Calculated properties

Zr2RuRhSb2 [P-4m2]
functional: DFT-r2SCAN
magnetic moment per atom: 0.00 μB per atom

BaAu2S8O28 [P-1, no. 2]
functional: r2SCAN+rVV10
magnetic moment per atom: 0.00 μB per atom

TiTa2 [I4/mmm, no. 139]
functional: BEEF-vdW
magnetic moment per atom: 0.00 μB per atom

IrZnGa2 [Fm-3m, no. 225]
functional: DFT-r2SCAN
magnetic moment per atom: 0.00 μB per atom

CuAlSi2As4 [I-4, no. 82]
functional: DFT-r2SCAN
magnetic moment per atom: 0.00 μB per atom

ZrTcZn [Cmcm, no. 63]
functional: DFT-PBE
magnetic moment per atom: 0.00 μB per atom

Mn3SeS2 [I4/mmm, no. 139]
functional: HSE06+D3
magnetic moment per atom: 0.00 μB per atom

Cs2PtSe2 [Immm]
functional: r2SCAN+rVV10
magnetic moment per atom: 0.00 μB per atom

WReC [P63mc, no. 186]
functional: DFT-r2SCAN
magnetic moment per atom: 0.00 μB per atom

CsSeS [C2/c]
functional: r2SCAN+rVV10
magnetic moment per atom: 0.00 μB per atom

LiTe3 [R-3m, no. 166]
functional: optB86b-vdW
magnetic moment per atom: 0.00 μB per atom

ZnBe4Se5 [R3m]
functional: DFT-r2SCAN
magnetic moment per atom: 0.00 μB per atom

Lu2RuIn [P4/mmm, no. 123]
functional: DFT-r2SCAN
magnetic moment per atom: 0.00 μB per atom

BaSr2Br5Cl [Pm]
functional: DFT-r2SCAN
magnetic moment per atom: 0.00 μB per atom

Sc2AsCl2 [P-3m1, no. 164]
functional: r2SCAN+rVV10
magnetic moment per atom: 0.00 μB per atom

AgInSe [P4/nmm, no. 129]
functional: r2SCAN+rVV10
magnetic moment per atom: 0.00 μB per atom